Simulation summary

| crystal | symmetry | case | method | average volume per atom [Å³ per atom] |
|---|---|---|---|---|
| cubic Cd3Se4Zn | #215 | - | optB86b-vdW | 27.4 |
| Mg2ZnO3 | Immm | +2% biaxial strain in the (010) plane | rigid-ion Morse (force field) | 9.6 |
| monoclinic Co2RuSi4Zr | #6 | pressurized to 8 GPa | PBEsol | 12.7 |
| monoclinic CdHg2Te8Zn5 | #6 | - | Stillinger-Weber (force field) | 30.3 |
| rhombohedral AsGa4NP2 | #160 | - | PBE | 19.7 |
| trigonal Hg6S2Se3Te | #156 | - | Stillinger-Weber (force field) | 27.9 |
| InAlAsSb | Pmm2 | -0.75% biaxial strain in the (100) plane | PBE | 29.4 |
| rhombohedral Mn3O7P | #160 | - | PBE+U | 12.3 |